Simulation summary

crystal, functional, r2SCAN Sommerfeld coefficient [mJ/(mol K²)]
CaF2-type Ga2Pt, r2SCAN with the coupling to phonons, 4.24